Simulation summary

Crystal; Symmetry; Case; Functional; Remark; Result
Si(001) 2×1 surface, H-terminated away from the reaction site, with one Ga atom immediately beneath the site; -; reaction SiH2Cl2(g) → SiH2Cl* + Cl* (dissociative adsorption) at the two atoms of one dimer (bare Si and bare Si), 2.36 nm² surface cell; r2SCAN+rVV10; not checked against measurements; "pre-reaction adsorption energy, negative when bound -0.39 eV; product energy referenced to the separated reactants -1.68 eV"
gas-phase reaction Ti(NMe2)4(NHMe2) → Ti(NMe2)4 + HNMe2; -; -; CCSD(T)//PBE0-D3(BJ); "not checked against measurements; a ligand is only loosely held"; BDE_298 23.3 kJ/mol
Hf0.5Zr0.5O2:Ce (12.5 cat%) in the monoclinic P21/c phase; -; film constrained in plane to the (001) net of the polar phase, biaxially strained by +2%, own lowest-energy orientation, alloy modeled by one Hf14Zr14Ce4O64 SQS; r2SCAN+rVV10; -; "beta angle of the monoclinic unit cell 99.1 °; volume per cation site 35.88 Å3; half the trace of the in-plane stress tensor (tensile positive) 0.3 GPa"
Sn4 Zr5; P6_3/mcm; relaxed using the r2SCAN functional; r2SCAN+SOC + Boltzmann transport with a constant relaxation time; "the same calculation in r2SCAN missed its lab check on Hall coefficients for a constant mean free path; so anisotropic that a polycrystal's value can lie far from the mean"; "ordinary R_H (B ∥ a, B → 0, 295 K) 0.195 ×10⁻¹⁰ m³/C; normal Hall coefficient at 295 K in a weak magnetic field parallel to c (negative for n-type conduction) 9.17 ×10⁻¹⁰ m³/C; ordinary R_H at 295 K (low-field limit, directional average, negative if electron-like) 3.19 ×10⁻¹⁰ m³/C"
WF6/Si2H6 thermal ALD of WSi2 (WF6 dosed first) on Si-terminated t-WSi2(112) (t = tetragonal); -; doses: 10 Pa for 2 s then 100 Pa for 10 s, with 5 s purges; a mean-field microkinetic model on RPBE//rev-vdW-DF2 (worse than guessing on published processes); "this model missed its lab check; some by-products' volatility is assumed; saturation is unsure, as dense layers rebuild the surface; no growth of WSi2; that may be false, as this functional puts deposition too far uphill"; "net Si GPC at 200 °C 0.00 atoms/nm²; net W GPC at 200 °C 0.00 atoms/nm²"
amorphous SiO2 with 1.4 free OH per nm²; -; etch step (*O)3Si(OH) + HF(g) → (*O)2SiF(OH) + *OH (HF breaking the Si-O back bond, with a neighbouring group of the surface as the proton's relay), at the Si that starts bonded to O at 1.62, O at 1.64, O at 1.64 and O at 1.66 Å, whose 1.64 Å bond breaks, 1.45 nm² cell; transition-state theory on rev-vdW-DF2//r2SCAN+rVV10; "r2SCAN+rVV10 missed its lab check on barriers; one patch of a glass that a learned potential made; one site of one small amorphous model; other bonds change too; the surface is metastable, as it has a lower form"; "log₁₀[r(1 Torr, 25 °C)/s⁻¹] for reaction from the gas phase (r per free site) -15.5; log₁₀[r(1 Torr, 250 °C)/s⁻¹] for reaction from the gas phase (r per free site) -7.9; log₁₀[r(1 Torr, 600 °C)/s⁻¹] for reaction from the gas phase (r per free site) -3.9; log10(k/s⁻¹) for barrier crossing from the adsorbed state at 25 °C -12.3; log10(k/s⁻¹) for barrier crossing from the adsorbed state at 250 °C -2.0; log10(k/s⁻¹) for barrier crossing from the adsorbed state at 600 °C 3.4"
gas-phase electron-impact dissociative ionization TiHF + e⁻ → H⁺ + TiF + 2e⁻; -; -; B2GP-PLYP-D3(BJ)//ωB97X-D3(BJ); not checked against measurements; reaction threshold energy from thermochemistry at 0 K 16.33 eV
an isolated pair of neutral Ag atoms; -; lowest electronic state found, head-on collision, by centre-of-mass energy; scalar-relativistic CCSD(T); not checked against measurements; "turning-point distance for a collision energy of 1 eV 1.994 Å; turning-point distance for a collision energy of 3 eV 1.891 Å; turning-point distance for a collision energy of 10 eV 1.706 Å; turning-point distance for a collision energy of 30 eV 1.485 Å; turning-point distance for a collision energy of 100 eV 1.208 Å"
glassy InGaZnO4; -; "O atom (bonded to 2 Ga and 2 Zn; 2.83 Å from the defect) at interstitial H (charge -1; as H on metal; nearest metals Zn at 1.7 Å, Ga at 1.8 Å, Zn at 2.7 Å, Ga at 2.9 Å and Zn at 3.0 Å)"; LAK on r2SCAN geometries; "such values missed their lab check; a learned potential made the glass; usually not the lowest form at this charge"; ¹⁷O C_Q 3.95 MHz
the gas-phase reaction SiH(NMe2)3 → SiH2(NMe2)2 + MeN=CH2; -; -; ωB97M-V//PBE0-D3(BJ); not checked against measurements; "single-step barrier height in enthalpy at 298 K 312.9 kJ/mol; Gibbs free energy of activation at 298 K and 1 bar (one step) 314 kJ/mol; Gibbs free energy of activation at 500 K and 1 bar (one step) 315 kJ/mol; Gibbs free energy of activation at 700 K and 1 bar (one step) 317 kJ/mol"
reaction Ti(CH3CH(CH2)CH3)(N(CH3)2)2Cl* + H* → Ti(N(CH3)2)2Cl* + CH3CH(CH3)CH3* on Al-terminated γ-TiAl(110); -; -; optB88-vdW//rev-vdW-DF2; this method puts whole depositions too far uphill; ΔE of reaction with adsorbates at infinite separation -0.53 eV
bare Mo(110); -; inhibitor layer of 1-hexyne (bound by BuCCH → C6H9* + ½ H2), 1.54 nm² cell; RPBE//r2SCAN+rVV10; r2SCAN+rVV10 missed its lab check on layers' densities and losses; "ΔE per molecule added, θ = 0 → 0.7 nm⁻² -2.33 eV; ΔE per molecule added, θ = 0.7 → 1.3 nm⁻² -2.46 eV; ΔE per molecule added, θ = 1.3 → 2 nm⁻² -2.25 eV; ΔE per molecule added, θ = 2 → 2.6 nm⁻² -1.87 eV; ΔE per molecule added, θ = 2.6 → 3.3 nm⁻² -1.96 eV; ΔE per molecule added, θ = 3.3 → 3.9 nm⁻² -1.65 eV"